1. AlB2-type WB2 (P6/mmm): DFT (r2SCAN) bandwidth of hyperbolic dispersion 0.00 eV, C*<sub>ab</sub> 4, CIE L* 91, red–green coordinate a* -3, colour coordinate b* -3, lowest principal plasma energy 8.95 eV
2. KCuZrTe<sub>3</sub> (No. 63): r²SCAN+rVV10 bandwidth of hyperbolic dispersion 0.00 eV, C*<sub>ab</sub> 16, CIE L* 69, red–green coordinate a* -3, colour coordinate b* 15, α<sub>sol</sub> (flat surface) 65 %
3. AlReO<sub>4</sub> (No. 12): DFT (r2SCAN) bandwidth of hyperbolic dispersion 0.25 eV, C*<sub>ab</sub> 20, CIE L* 48, red–green coordinate a* 17, colour coordinate b* -10, α<sub>sol</sub> (flat surface) 76 %
4. δ-Sb<sub>2</sub>Te: r²SCAN+rVV10 bandwidth of hyperbolic dispersion 0.00 eV, C*<sub>ab</sub> 3, CIE L* 88, red–green coordinate a* 1, colour coordinate b* -3, α<sub>sol</sub> (flat surface) 31 %
5. Mg<sub>5</sub>Ti<sub>2</sub>Si<sub>2</sub>C (No. 164): DFT (r2SCAN) bandwidth of hyperbolic dispersion 0.00 eV, C*<sub>ab</sub> 1, CIE L* 87, red–green coordinate a* 0.00, colour coordinate b* 1, lowest principal plasma energy 2.40 eV
6. SrPtIn (Pnma): DFT (r2SCAN) bandwidth of hyperbolic dispersion 0.00 eV, C*<sub>ab</sub> 10, CIE L* 72, red–green coordinate a* 8, colour coordinate b* -6, lowest principal plasma energy 3.41 eV
7. NaCaPt<sub>2</sub>P<sub>2</sub> (No. 187): r²SCAN+rVV10 bandwidth of hyperbolic dispersion 1.18 eV, C*<sub>ab</sub> 2, CIE L* 80, red–green coordinate a* -2, colour coordinate b* 1, lowest principal plasma energy 2.86 eV
8. CuGaAl (No. 216): DFT (r2SCAN) bandwidth of hyperbolic dispersion 0.00 eV, C*<sub>ab</sub> 24, CIE L* 72, red–green coordinate a* 5, colour coordinate b* -24, lowest principal plasma energy 8.41 eV